DFT results

Q: What does r2SCAN+D3(BJ) give for GaAl2P3 (space group #9) (remark: doubtful)?
A: The me* is 0.33 mₑ.

Q: What does PBEsol+DMFT give for a substitutional vanadium impurity at the antimony site (6-fold site) in Sb4Te3 (space group #166) (substituted fraction x = 1/16)?
A: The maximum long-time d-shell magnetic moment in the paramagnetic phase is 3.192 μB and the max. instantaneous d moment is 3.370 μB.

When YScO3 (phase not stated) is measured, the band gap is 5.8 eV (film, co-sputtered on Ge).
Q: What does LDA give for the (001) surface of orthorhombic perovskite yttrium orthoscandate (film thickness 10.8 Å)?
A: The calculated Eg is 3.4 eV.

Q: What does HSE06 give for the point defect I(Se) in stannite copper cadmium germanium selenide (substituted fraction x = 1/16)?
A: The calculated highest occupied to lowest unoccupied eigenvalue gap is 0.000 eV.

Q: What does rev-vdW-DF2 give for the (100) surface of Zr2Co2Sn (space group Cmmm) (3.9 Å film)?
A: The WF is 4.0 eV.

Q: What does HSE06 give for a freestanding sheet of Ta2S?
A: The WF is 3.7 eV.

Task: estimate the r2SCAN result for TaNb5Cd4 (space group Cmmm).
Answer: formation energy 0.1 eV per atom

Task: estimate the optB88-vdW result for SrAg2GeS4 (space group #23) (remark: doubtful: it includes the strain energy of another functional's geometry).
Answer: formation energy -0.9 eV per atom